Computed values

Formula & Symmetry & Theory & Calculated VBM–CBM gap [eV] \\
\hline
Mg6B14O26(SO4) & R3 & HSE06 & 6.43 \\
orthorhombic RbBa$_{2}$Sr$_{2}$Ca$_{2}$H$_{5}$S$_{4}$ & Ccce & HSE06 & 3.25 \\
orthorhombic ordered Sr$_{0.5}$Ca$_{2.5}$CdO$_{4}$ & Cmmm & HSE06 & 3.32 \\
tetragonal Sr$_{7}$Pb$_{2}$B$_{2}$N$_{4}$ & P4/nmm & HSE06 & 0.00 \\
rhombohedral Mg$_{3}$TeO$_{6}$ & R-3 & r2SCAN & 4.00 \\
monoclinic Cu$_{16}$Cd$_{8}$Sn$_{7}$TcTe$_{24}$Se$_{8}$ & Cm & HSE06 & 0.86 \\
triclinic Zn$_{4}$Ti$_{3}$Ge$_{3}$O$_{16}$ & P1 & DD-RSH-CAM with spin-orbit coupling & 5.37 \\
monoclinic LiTaO$_{2}$ & Cm & r2SCANh & 1.22 \\
BaSrSi3O8 & P21/c & HSE06 & 6.22 \\
tetragonal Ba$_{4}$AsTe$_{2}$Br & I4/mmm & r2SCAN+rVV10 & 0.97 \\
monoclinic Cs$_{2}$CuAlCl$_{6}$ & C2/c & HSE06 & 4.78 \\
triclinic VWO$_{5}$ & P-1 & r2SCAN+U & 1.59 \\